First-principles data

Formula	Space group	System	Functional	Remark	γ_surf [J m-2]
ordered In0.5Ga1.5NAs (010) surface	Cm	slab thickness = 7.2 Å	LDA	doubtful: it includes the strain energy of another functional's geometry	0.10